At the HSE06 level, Ir₃ScB (Pm3̄m) (r2SCAN structure) shows a ballistic conductance per area (across the (001) plane) of 0.508 ×10¹⁵ S/m², a ballistic conductance per area (across the (110) plane) of 0.483 ×10¹⁵ S/m² and a ballistic conductance per area (across the (111) plane) of 0.497 ×10¹⁵ S/m².
At the r²SCAN+rVV10 level, bis(ethylcyclopentadienyl)ruthenium adsorbed on a full inhibitor layer of ethanol (bound by EtOH → C2H5O* + ½ H2; 6.7 per nm²) on clean W(110) surface (1.48 nm² cell) (remark: not checked against measurements) shows a molecular adsorption energy (negative if bound) of -0.65 eV.
At the ωB97X-D3(BJ) level, the activated complex in the gas-phase addition reaction between MoO₂Cl₂ and HCHO that gives Mo(HCOO)(OH)Cl₂ (singlet path, step 1 of 2) shows a magnitude of the imaginary frequency of 420 cm-1, a Mo-O distance (additional bond between the two reactants) of 2.14 Å, a Mo-O Mayer bond order (additional bond between the two reactants) of 0.54, a O-C distance (additional bond between the two reactants) of 1.86 Å, a O-C Mayer bond order (additional bond between the two reactants) of 0.37 and a total Hirshfeld charge on the first reactant's atoms of -0.04 e.
At the PBE0-D4//rev-vdW-DF2 level, solid Ga(C14H26N3)(Et)2 (C14H26N3 has SMILES CC(C)(C)NCc1ccc(CNC(C)(C)C)[n-]1) (molecular crystal, space group P21/c, 4 formula units per primitive cell, hypothetical packing copied from the Al analogue) (remark: the same calculation in rev-vdW-DF2 missed its lab check on differences between like compounds; the molecule's bonding changes as it leaves the crystal) shows a static sublimation energy (no vibrations) of 132.3 kJ/mol, a sublimation enthalpy at 298 K (estimated as the static energy minus 2RT) of 127.4 kJ/mol and a D4 dispersion part of the static sublimation energy of 134.0 kJ/mol.
According to transition-state theory with Eckart tunneling on PBE0-D3(BJ)//ωB97X-D3(BJ), the gas-phase ligand exchange MoH2Cp2 + Al(CH3)3 → MoH(CH3)Cp2 + AlH(CH3)2 (remark: not checked against measurements) has a log10 of the rate constant in cm³ molecule⁻¹ s⁻¹ (100 °C, high-pressure limit) of -35.3, a log10 of the rate constant in cm³ molecule⁻¹ s⁻¹ (200 °C, high-pressure limit) of -31.1, a log10 of the rate constant in cm³ molecule⁻¹ s⁻¹ (300 °C, high-pressure limit) of -28.4 and a log10 of the rate constant in cm³ molecule⁻¹ s⁻¹ (400 °C, high-pressure limit) of -26.4.
According to rev-vdW-DF2//r²SCAN+rVV10, the reaction O-H* + HfCl4 → O-HfCl3* + HCl at a full inhibitor layer of acetic acid (bound by AcOH + OH* → C2H3O2* + H2O; 5.6 per nm²), less one molecule per cell, on Cu2O(100) with 5.6 bridging OH per nm² (a model of copper's native oxide) (1.43 nm² cell) (remark: not checked against measurements; an unconfirmed saddle) has a transition-state energy (relative to the separated reactants) of -0.03 eV, an activation barrier (from the adsorbed state) of 1.31 eV and a shift of the transition-state energy by the inhibitor (inhibited less uninhibited surface, each at its best site) of 0.48 eV.
According to r²SCAN-D4//ωB97X-D3(BJ), the gas-phase dissociative electron attachment e⁻ + ZnMe(iBu) → Zn(iBu) + CH3⁻ (remark: not checked against measurements) has a thermochemical threshold energy at 0 K of 3.01 eV.
At the r2SCAN level, H_i defect in amorphous Ga-Zn oxide, cation ratio Ga:Zn = 5:1 (charge -1, with H bonded to Zn at 1.68 Å, Ga at 1.72 Å, and 2.44 Å from the nearest O) (remark: a learned potential made the glass; this method's wavenumbers just missed their lab check) shows a highest harmonic wavenumber of H of 1597 cm-1 and a Bader charge of H of -0.43 e.
According to HSE06-D3(BJ)//r²SCAN+rVV10 with a ωB97M-V cluster correction, the reaction SiH3(g) + Cl* → SiH3Cl(g) (abstraction by a radical) at a surface Si atom on Cl:Si(111) surface (1.15 nm² cell) (remark: not checked against measurements) has an adsorption energy before reaction (negative if bound) of -0.16 eV, a reaction energy (from the separated reactants to the separated products) of -0.57 eV, a reaction energy (from the separated reactants to the adsorbed products, before desorption) of -0.91 eV and a desorption energy of the gaseous product of 0.34 eV.
According to r2SCAN, Cl substituting for Ru at the Σ9 (221)[1-10] symmetric tilt grain boundary in CsCl-type RuAl (one solute atom per 0.80 nm²) (remark: not checked against measurements) has a Rice-Wang change in the work of separation per solute atom (negative if embrittling) (solute at its most stable site on either fracture surface) of -4.00 eV, a change in the work of separation per area (solute at its most stable site on either fracture surface) of -0.80 J/m² and a free-surface segregation energy from a substitutional site in bulk RuAl (negative if bound) (solute at its most stable site on either fracture surface) of -5.84 eV.
At the HSE06 on r²SCAN geometries level, a Zn atom (bonded to 4 O at 1.90 to 2.06 Å) (the higher in coupling of 2 such) in amorphous indium gallium zinc oxide with an atomic ratio of In:Ga:Zn = 1:1:4 (defect-free, quenched sample 2) (remark: such values missed their lab check; a learned potential made the glass) shows a quadrupole coupling C_Q of ⁶⁷Zn of 19.7 MHz.
According to r²SCAN+rVV10, the reaction Si2H6(g) + H* → SiH3* + SiH4(g) (exchange with a surface group; the molecule's Si atom gives one of its own H atoms to the leaving group, and takes the surface's) at a surface Si atom on H-covered Si0.5Ge0.5(001)-2×1, strained to the lattice of Si (−2.0%) (2.36 nm² cell) (remark: one random arrangement of the alloy) has a length of the new Si-Si bond in the product of 2.33 Å and a length of the new Si-H bond in the product of 1.49 Å.
According to rev-vdW-DF2, the Sb_Cu defect 3.6 Å below the Cu(100) surface (remark: this method missed its lab check on pure metals) has a substitution energy (Sb taken from gaseous SbH3 minus 3/2 H2, Cu returned to solid Cu) of -0.84 eV and a segregation energy (from the like site 5.4 Å deep, negative if this site is favored) of 0.02 eV.
At the r²SCAN+rVV10//rev-vdW-DF2 level, the step in which adsorbed CH₃C and adsorbed O react to give adsorbed CH₂C and adsorbed OH on Mo(321) (remark: the same calculation in rev-vdW-DF2 missed its lab check) shows an activation barrier from the separately adsorbed reactants of 1.29 eV.
At the r²SCAN+rVV10//rev-vdW-DF2 level, H loss from adsorbed CHCHCHCC to give CCHCHCC* and H* on β-Mo₂N(001) with Mo/N termination (remark: not checked against measurements) shows a reaction energy (each species adsorbed separately) of 0.42 eV.
At the PBEsol on rescaled r²SCAN geometries level, an unsupported 1.17-nm-thick nanosheet with (010) faces, made of NiSi (Pnma) (7 atomic layers, with 3.5 N atoms/nm² adsorbed in an ordered layer on the top face) shows a density of states at the Fermi level (per atom of the conductor) of 0.273 states/(eV atom).